formula  space group  case  theory  remark  result
triclinic Mg<sub>2</sub>Zn<sub>3</sub>S<sub>3</sub>O<sub>2</sub>  P1, triclinic  -  AM05  -  average volume per atom 16.5 A^3/atom
trigonal Hf<sub>3</sub>W<sub>3</sub>C<sub>4</sub>Si<sub>2</sub>  P3m1, trigonal  -  MACE-MPA-0 (machine-learned potential)  -  Voigt–Reuss–Hill shear modulus 115.7 GPa; Hill-averaged Young's modulus 296.3 GPa; single-crystal elastic constant C11 363.7 GPa; single-crystal elastic constant C12 150.8 GPa; single-crystal elastic constant C13 163.1 GPa; single-crystal elastic constant C33 339.1 GPa
orthorhombic ZrCuGe  Pnma, orthorhombic  -  HISS  -  calculated electronic band gap 0.00 eV
orthorhombic Sr<sub>2</sub>OSe  Cmcm, orthorhombic  -  r2SCAN0  -  calculated electronic band gap 3.85 eV
rhombohedral Pd<sub>4</sub>SeS<sub>7</sub>  R3, rhombohedral  -  PBEsol  -  E<sub>f</sub> -0.29 eV per atom
ZrFeNi4  F-43m  -  LAK  doubtful: it includes the strain energy of another functional's geometry  E<sub>f</sub> -0.19 eV per atom
Zr3Fe  P4/mmm  Mn substituting for Fe, 1 in 8  r2SCAN  -  near-Fermi-level density of states (DOS, window half-width ≈ 0.4 eV) 1.115 states/eV per atom; spin polarization near the Fermi level -15.70 %; net magnetic moment of the simulation cell (spin only) 11.48 μ_B; maximum spin magnetic moment on a single atom 3.783 μ_B
orthorhombic CoNi<sub>2</sub>  Immm, orthorhombic  -  MACE-MPA-0 (machine-learned potential)  -  average volume per atom 11.0 A^3/atom
tetragonal Mg<sub>2</sub>Sc<sub>2</sub>Au<sub>3</sub>Zn  P-4m2, tetragonal  silver incorporated on the magnesium sublattice, 1 in every 8 substituted  r2SCAN+SOC  -  near-Fermi-level density of states (DOS, window half-width ≈ 0.4 eV) 0.463 states/eV per atom
rhombohedral Ga<sub>3</sub>Al<sub>4</sub>N<sub>7</sub>  R-3m, rhombohedral  -  r2SCAN  -  E<sub>f</sub> -0.89 eV per atom
(100) tetragonal SrVCoP<sub>2</sub> surface  I-4m2, tetragonal  7.6-Å-thick slab  HLE17  doubtful  E<sub>vac</sub> − E<sub>F</sub> 4.45 eV
orthorhombic Mg<sub>5</sub>AuZn<sub>2</sub>  Fmmm, orthorhombic  neutral native gold interstitial, 32-site supercell, all Δμ = 0 relative to the elemental phases  r2SCAN+SOC  doubtful: it includes the strain energy of another functional's geometry  defect formation energy 0.01 eV
rhombohedral NiCu<sub>2</sub>Al<sub>2</sub>  R3m, rhombohedral  neutral copper antisite on the aluminum site (next to 6 Al and 6 Cu), periodic cell with 35 atoms  PBEsol  -  near-Fermi-level density of states (DOS, window half-width ≈ 0.4 eV) 0.480 states/eV per atom
tetragonal Ta<sub>2</sub>CuAl<sub>5</sub>  P4/mmm, tetragonal  neutral aluminum vacancy (next to 6 Al, 2 Cu and 4 Ta), 32-site supercell, all Δμ = 0 relative to the elemental phases  r2SCAN  -  defect formation energy 2.99 eV
alpha-AgGaO<sub>2</sub>  -  antimony incorporated on the gallium sublattice, 1 in every 7 substituted  PBEsol  doubtful: two programs disagree under PBEsol  energy of substitution 2.86 eV
orthorhombic LiH<sub>2</sub>AsOF<sub>6</sub>  Imma, orthorhombic  neutral hydrogen vacancy, periodic cell with 44 atoms  HSE06  doubtful: differences from other cells or methods may come from unequal k-meshes, smearings or other settings  maximum spin magnetic moment on a single atom 0.416 μ_B